Q: What does SOGGA give for W2MoPt (P4/mmm)?
A: The DOS within ~0.2 eV of E_F is 0.777 states/eV per atom, the free-carrier plasma energy averaged over all directions is 7.509 eV, the ħω_p,ab is 7.619 eV, the free-carrier plasma energy in the c direction is 7.284 eV, the orientationally averaged ρλ figure of merit is 5.918 10⁻¹⁶ Ω m² and the in-plane ρλ product is 5.724 10⁻¹⁶ Ω m².

Task: estimate the rVV10 result for RhClIBr (C2).
Answer: polycrystalline shear modulus in the Voigt-Reuss-Hill approximation 10.65 GPa, aggregate Young's modulus Y (VRH) 27.81 GPa, largest normal-mode wavenumber at the simulation cell's Brillouin-zone center 269.7 cm⁻¹, mixing enthalpy with respect to C2/m RhClI2 and C2/m RhClBr2 4.523 meV/atom and ν_H 0.305

Task: estimate the DFT (PBEsol) result for Ga4SnAs2Se (I-42m).
Answer: E_f -0.24 eV atom⁻¹

Task: estimate the r2SCAN+SOC result for IrAgCu2 (P4/mmm).
Answer: E_f 0.16 eV atom⁻¹

Q: What does HSE06 hybrid DFT give for Cd2SnPbPAs3 (P1)?
A: The polycrystalline shear modulus in the Voigt-Reuss-Hill approximation is 25.96 GPa, the aggregate Young's modulus Y (VRH) is 67.09 GPa, the ν_H is 0.292, the v_L (polycrystal) is 3.871 km/s, the transverse elastic wave velocity in the polycrystal is 2.098 km/s and the θ_D from elastic constants is 228.5 K.

Task: estimate the DFT-LDA result for K2PbSnBi2 (P3m1).
Answer: polycrystalline shear modulus in the Voigt-Reuss-Hill approximation 13.30 GPa, aggregate Young's modulus Y (VRH) 33.42 GPa, elastic stiffness constant C11 45.77 GPa, elastic stiffness constant C12 17.94 GPa, elastic stiffness constant C13 14.45 GPa and elastic stiffness constant C33 28.10 GPa

Q: What does DFT (PBEsol) give for Ba2Cu3AgO4 (C2/m)?
A: The theoretical bandgap energy is 1.45 eV.

Task: estimate the DFT (PBEsol) result for Ag2HgSiS3Te (Cm).
Answer: lowest zone-center optical phonon frequency (negative if imaginary) 20.96 cm⁻¹

Task: estimate the DFT (PBEsol) result for NaGaS2 (P-3m1) (remark: without LO-TO splitting).
Answer: highest phonon wavenumber at q = 0 (without LO–TO splitting) 314 cm⁻¹

Task: estimate the DFT (PBEsol) result for ScInN2 (Pmmm).
Answer: E_f -0.95 eV atom⁻¹

Task: estimate the r2SCAN+rVV10 result for Cu3Au-type Pt3Ni (+4.5% [110]/[001] shear strain).
Answer: DOS within ~0.2 eV of E_F 1.050 states/eV per atom, average band velocity magnitude at E_F 3.418 10⁵ m/s, spin polarisation in the vicinity of the Fermi level -31.26 %, maximum atom-resolved spin moment 1.030 Bohr magnetons and σ_shear 4.599 GPa

Q: What does HISS+SOC give for La2AgZn3 (P-6m2) (remark: doubtful: it relaxed to a cell whose proportions differ from the given one's by over 8%)?
A: The theoretical bandgap energy is 0.00 eV.

Q: What does DFT (PBEsol) give for AgIn2 (Fm-3m) (remark: without LO-TO splitting)?
A: The highest phonon wavenumber at q = 0 (without LO–TO splitting) is 132 cm⁻¹.

Task: estimate the r2SCAN meta-GGA result for Si4C3Ge (P-43m).
Answer: cell volume per atom 12.7 Å3/atom

Task: estimate the DFT (PBEsol) result for NaGaSe2O8 (C2/m).
Answer: E_f -1.13 eV atom⁻¹

Task: estimate the sX-LDA result for K2LiTlI4 (P2/m).
Answer: theoretical bandgap energy 3.46 eV